formula & space group & method & result \\
\hline
Cr$_{2}$MnGaC & P4/mmm & DFT-r2SCAN & highest magnetic moment on any atom 3.07 μ_B; μ_0M_s 0.00 T; modulus of the electron spin polarization P(E$_{F}$) 0.00 %; lowest energy among non-FM spin configurations, referenced to FM -19 meV per magnetic atom \\
Fe$_{3}$Co$_{4}$Zn & P4/mbm & DFT-r2SCAN & highest magnetic moment on any atom 3.01 μ_B; μ_0M_s 1.91 T; modulus of the electron spin polarization P(E$_{F}$) 17 %; lowest energy among non-FM spin configurations, referenced to FM 184 meV per magnetic atom \\
FeAuF$_{6}$ & R32 & r2SCAN+rVV10 & highest magnetic moment on any atom 3.99 μ_B; μ_0M_s 0.00 T; lowest energy among non-FM spin configurations, referenced to FM -93 meV per magnetic atom \\
RuCrSr$_2$O$_6$ & Cmc2$_1$, No. 36 & DFT-r2SCAN & highest magnetic moment on any atom 2.03 μ_B; μ_0M_s 0.00 T \\